When Gd2O3 (Ia-3) is measured, the shear modulus is 55 GPa (cubic, 293 K) and the Young's modulus is 124 GPa (293 K). r2SCAN gives Gd2O3 [Ia-3] a shear modulus of 59 GPa and an E of 155 GPa. r2SCAN+rVV10 gives VO₂F·H₂O [Pc] a shear modulus of 25.1 GPa and an E of 63.1 GPa. r2SCAN gives C2 Hf1 N2 Nb1 Sc2 [Cmmm] an E_f of -1.49 eV per atom. r2SCAN predicts that the Li1 Na1 O1(301) surface [Pnma] has a surface energy per unit area of 0.59 J/m². r2SCAN+rVV10 gives Sr1 Te4 Y2 [R-3m] a bulk modulus K of 28 GPa. r2SCAN gives Sc12AlSe16 [I-43m] an E_f of -1.86 eV per atom. DD-RSH-CAM with spin-orbit coupling predicts that As2 H6 Si3 [I2₁3] has a computed energy by which the lowest direct gap exceeds the band gap with the DD-RSH-CAM functional of 0.05 eV. r2SCAN predicts that SrCuScS3 [Cmcm] has an optical dielectric constant calculated with r2SCAN of 6.80.